DFT results

Si0.5Ge0.5(100)-p(2×2) (clean, asymmetric-dimer model), surface Ge atom (bonded to 2 Si and Ge, and to F of the adsorbate; 0.5 Å below the adsorbate-free surface's top heavy atom) beside reacted SF6 (split into F3S (on Ge), F (on Ge) and 2 × F (on Si)), surface coverage 0.82 nm⁻² / r2SCAN+rVV10 (remark: one random arrangement of the alloy; other products may be lower) / shortest Ge–Si bond length 2.41 Å / largest bond length d(Ge–Si) 2.47 Å / d_Ge-Ge 2.44 Å / d(Ge–F_ads) 1.75 Å